With DFT (r2SCAN), we obtain for MgRu₄Si₃ (P4/mmm) a ΔHf of -0.58 eV per atom.
Calculations on low-temperature Li₃AsO₄ with DFT (r2SCAN) yield a ΔHf of -2.09 eV per atom. When it is measured, the formation enthalpy is -1702.4 kJ/mol, or -2.2055 eV/atom (298 K).